{"compound": "Si dangling bond (backed by two Ge and one Si) with P in place of the Si near the interface of HfO2/SiO2 on Si0.75Ge0.25(001) strained to Si", "system": "d = 0.6 Å from interface 4 into Si0.75Ge0.25, lower Si0.75Ge0.25(001)/SiO2 interface", "method": "HSE06 hybrid DFT", "remark": "one site in one model; not checked against measurements", "passivation reaction energy (negative if exothermic) exchanging atoms with black P and Si (Fermi level at mid-gap of Si0.75Ge0.25) [eV]": -1.48}